Calculated properties

With r²SCAN, we obtain for a (20-1) slab of thortveitite-type scandium pyrosilicate a specific surface energy of 1.2 J/m^2.
With r²SCAN+rVV10, we obtain for a (010) slab of tetraphosphorus pentasulfide (P4S5) (P2_1/m, No. 11) a specific surface energy of 0.1 J/m^2.
With r²SCAN, we obtain for the (11-21) surface of SmRh3Si2 (P6/mmm) a specific surface energy of 1.8 J/m^2.
Calculations on a (20-21) slab of ZnPdSc (P-62m, No. 189) with r²SCAN yield a specific surface energy of 1.4 J/m^2.
With r²SCAN+rVV10, we obtain for a (210) slab of pyrite-type platinum diphosphide (Pa-3, No. 205) (remark: may be polar) a specific surface energy of 2.3 J/m^2.
Calculations on a (211) slab of Ga2Nb3 (P4/mbm, No. 127) with r²SCAN yield a specific surface energy of 2.3 J/m^2.
With r²SCAN+rVV10, we obtain for a (120) slab of AlMg2AgS4 (Pmn2_1, No. 31) a specific surface energy of 0.7 J/m^2.
Calculations on a (101) slab of Sn2AgLi2 (I4_1/amd, No. 141) with r²SCAN yield a specific surface energy of 0.7 J/m^2.
Calculations on a (131) slab of CuNd2KS4 (Cmcm, No. 63) with r²SCAN+rVV10 yield a specific surface energy of 0.7 J/m^2.
Calculations on a (011) slab of FeV20Si4C7 (Cmm2, No. 35) with r²SCAN yield a specific surface energy of 2.7 J/m^2.
With r²SCAN, we obtain for a (24-1) slab of SnBa15O4F24 (Cm, No. 8) a specific surface energy of 0.3 J/m^2.
Calculations on the (10-17) surface of La2N (R-3m) with r²SCAN yield a specific surface energy of 0.7 J/m^2.
Calculations on a (103) slab of ThCr2Si2-type Co2ScSi2 (no spin) with r²SCAN yield a specific surface energy of 2.1 J/m^2.
Calculations on a (032) slab of Zn2Zr13 (P-1, No. 2) with r²SCAN yield a specific surface energy of 1.7 J/m^2.
With r²SCAN, we obtain for the (001) surface of Ti4TaAl3 (I4/mcm) a specific surface energy of 2.0 J/m^2.
With r²SCAN, we obtain for the (10-11) surface of Ni31Si12 (P321) (no spin) a specific surface energy of 2.3 J/m^2.
With r²SCAN+rVV10, we obtain for a (001) slab of ordered GeSe0.75S0.25 (P-1, No. 2) a specific surface energy of 0.2 J/m^2.
Calculations on a (101) slab of MnLi2SiS4 (I-4, No. 82) with r²SCAN (remark: may be polar) yield a specific surface energy of 0.6 J/m^2.
With r²SCAN, we obtain for a (100) slab of Tl5Mg7 (Cmmm, No. 65) a specific surface energy of 0.5 J/m^2.
Calculations on a (110) slab of InAs2Te (P4/mmm, No. 123) with r²SCAN+rVV10 (remark: perhaps lowered by a distortion) yield a specific surface energy of 0.2 J/m^2.
With r²SCAN, we obtain for a (0001) slab of SnZn4Mg7O12 (P3m1, No. 156) (remark: may be polar) a specific surface energy of 0.6 J/m^2.
Calculations on the (-211) surface of La7Ag8ScO16 (P-1) with r²SCAN yield a specific surface energy of 0.6 J/m^2.
Calculations on a (213) slab of Si2BSb (I-42d, No. 122) with r²SCAN yield a specific surface energy of 1.2 J/m^2.
Calculations on a (10-11) slab of barium hypomanganate (Ba3Mn2O8) (R-3m, No. 166) with r²SCAN+rVV10 yield a specific surface energy of 0.8 J/m^2.